Computed values

Task: estimate the r2SCAN + T-matrix and Boltzmann transport result for Si on B's site in BN in F-43m (charge +1, no free-carrier scattering) (remark: this method missed its lab check on dopants that give free carriers; the defect's scattering is probably a little low).
Answer: lattice contribution to the thermal conductivity at room temperature with 1 × 10¹⁷ defects per cm³ 813 W/(m·K), κ_ph (T = 300 K, n_def = 1 × 10¹⁸ cm⁻³) 804 W/(m·K), phonon contribution to the thermal conductivity at room temperature with 1 × 10¹⁹ defects per cm³ 736 W/(m·K), κ_L at room temperature with 1 × 10²⁰ defects/cm³ 505 W/(m·K) and phonon thermal conductivity at room temperature and a defect density of 1 × 10²¹ cm⁻³ 239 W/(m·K)

Task: estimate the PBEsol (partly with r2SCAN force constants) + T-matrix and Boltzmann transport result for N_{O} in IGZO in R3m (defects of charge -1 on oxygen sites surrounded by 3 Ga and 1 Zn, ordered structural model, phonon scattering by carriers ignored, mean over crystal directions) (remark: the same calculation in r2SCAN missed its lab check on dopants that give free carriers; the defect's scattering is probably a little low; the real, disordered material conducts heat much less well).
Answer: lattice contribution to the thermal conductivity at room temperature with 1 × 10¹⁷ defects per cm³ 23.2 W/(m·K), κ_ph (T = 300 K, n_def = 1 × 10¹⁸ cm⁻³) 23.2 W/(m·K), phonon contribution to the thermal conductivity at room temperature with 1 × 10¹⁹ defects per cm³ 23.1 W/(m·K), κ_L at room temperature with 1 × 10²⁰ defects/cm³ 22.4 W/(m·K) and phonon thermal conductivity at room temperature and a defect density of 1 × 10²¹ cm⁻³ 18.4 W/(m·K)